DFT results

1. MgLa₄Co (F-43m): DFT-PBEsol electronic DOS in a window of about ±0.4 eV centered on the Fermi energy 1.139 states/eV per atom